[DFT-r2SCAN] CoNiV2Sb4 in P-31m: mean density of states in a window of roughly ±0.4 eV centred on EF = 0.731 states/eV per atom, energy relative to the ordered P-3m1 structure = -2.199 meV/atom
[DFT-PBEsol] Sn6In6P2N in #12, keeping the Ti6In6P2N lattice: mean density of states in a window of roughly ±0.4 eV centred on EF = 0.342 states/eV per atom
[DFT-HSE06] CrPt2Cd in #123, +2.4% strain applied along the [110] axis (remark: doubtful: the cells may be in different spin or electronic states, so their differences needn't come from the stated change): mean density of states in a window of roughly ±0.4 eV centred on EF = 0.413 states/eV per atom, highest spin magnetic moment among all atomic sites = 3.433 μB
[vdW-DF2] TiAlO3 in #62: mean density of states in a window of roughly ±0.4 eV centred on EF = 0.396 states/eV per atom, spin polarisation of the electronic states near the Fermi level = 94.11 %, highest spin magnetic moment among all atomic sites = 0.908 μB